According to DFT (r2SCAN), the fcc Cu(111) / fcc Rh(111) junction (listed from the bottom up, coherent, strained by up to 3.1%, close-packed rows parallel) (remark: an idealized interface) has a plane-to-plane distance from the top layer of the lower copper to the bottom layer of the upper rhodium of 2.15 Å and a closest Cu–Rh contact between the copper below and the rhodium above of 2.63 Å.